Calculated properties

SbVO4 (P21/c), (001) surface, 5.2 Å film; DFT-PBEsol (remark: not the ground state); magnetic moment: 0.0 Bohr magnetons per atom
tetragonal Mn2GaGe (No. 107), (100) slab, 5.4 Å thick; DFT-r2SCAN; magnetic moment: 1.5 Bohr magnetons per atom
cubic HfZrRuCo (No. 216), (110) slab, 6.7 Å thick; EV93; magnetic moment: 0.1 Bohr magnetons per atom
quaternary Heusler CrFeCoGe (F-43m), (110) surface, 4.0 Å film; DFT-r2SCAN; magnetic moment: 1.3 Bohr magnetons per atom
Heusler MnCu2In, (110) slab, 6.5 Å thick; DFT-HSE06; magnetic moment: 1.1 Bohr magnetons per atom
tetragonal TiNiAl2 (No. 123), (110) slab, 4.0 Å thick; PBEsol+SOC; magnetic moment: 0.2 Bohr magnetons per atom
rhombohedral MgLa2VO6 (No. 148); HISS; magnetic moment: 0.1 Bohr magnetons per atom
tetragonal TmCo2B2C (No. 139); DFT-r2SCAN; magnetic moment: 0.5 Bohr magnetons per atom [experimental value: TmCo2B2C (phase not stated): saturation moment per atom 0.75 μB (0.65 K, at 15 T)]
FeSn, (10-11) film, about 8 Å thick, with Pb for the outermost Sn; DFT-r2SCAN; magnetic moment: 1.3 Bohr magnetons per atom
rhombohedral CoPt2Ni (No. 166), (11-20) slab, 8.0 Å thick; DFT-HSE06; magnetic moment: 1.0 Bohr magnetons per atom
cubic MnSb2 (No. 205), (111) slab, 3.7 Å thick; DFT-PBEsol; magnetic moment: 1.0 Bohr magnetons per atom
cubic MnRhPtAl (No. 216); DFT-r2SCAN; magnetic moment: 1.2 Bohr magnetons per atom
trigonal Fe2Co2PtNi (No. 164); DFT (LDA); magnetic moment: 1.6 Bohr magnetons per atom
tetragonal CoAg3Zn4 (No. 123), (110) slab, 6.0 Å thick; DFT-PBEsol; magnetic moment: 0.1 Bohr magnetons per atom
cubic TaFe (No. 221), (110) slab, 10.7 Å thick; DFT (LDA); magnetic moment: 0.2 Bohr magnetons per atom
orthorhombic Mg3Gd2Ni2 (No. 65), (110) slab, 11.4 Å thick; DFT-PBEsol; magnetic moment: 2.1 Bohr magnetons per atom
monoclinic Co3PtNi2 (No. 12); DFT-PBEsol; magnetic moment: 1.1 Bohr magnetons per atom
tetragonal Pt4NiAg (No. 123), (110) slab, 5.8 Å thick; BEEF-vdW; magnetic moment: 0.2 Bohr magnetons per atom
trigonal MgCrF6 (No. 149), (11-20) slab, 7.2 Å thick; DFT-HSE06; magnetic moment: 0.2 Bohr magnetons per atom
CoNi3Cu2, (0001) film, about 12 Å thick, with Pt for the outermost Ni; MS1; magnetic moment: 0.5 Bohr magnetons per atom
cubic PuP (No. 225); DFT-r2SCAN; magnetic moment: 2.5 Bohr magnetons per atom [experimental value: saturation moment per atom 0.25 μB (NaCl type, approximate)]
Ti4IrCu, (110) slab, thickness of about 8 Å, with substitution of the outermost Cu by Li; DFT-r2SCAN; magnetic moment: 0.3 Bohr magnetons per atom
RuCo2Ni3Al6 (P2/m), (100) surface, 18.1 Å film; DFT-r2SCAN; magnetic moment: 0.1 Bohr magnetons per atom
tetragonal LaNi9In2 (No. 127), (100) slab, 12.3 Å thick; DFT-r2SCAN; magnetic moment: 0.3 Bohr magnetons per atom